First-principles data

With r2SCAN, we obtain for Y$_3$Pt$_2$Zn$_4$ (space group #12) an avg. Bader vol. (Y) of 15.4 Å3, an avg. Bader vol. (Pt) of 28.4 Å3 and an avg. Bader vol. (Zn) of 18.7 Å3.
Calculations on KPaAs$_2$ (space group #166) with r2SCAN+rVV10 shifted to the HSE06 gap yield a RI (long-wavelength limit) of 3.06, an ε$_{inf}$ of 9.36, an index of refraction n for 589 nm light of 4.66, a long-wavelength Δn of 0.716, an optical birefringence at 589 nm of 2.102 and an optical absorption edge at 1 μm⁻¹ (direct transitions only) of 2.02 eV.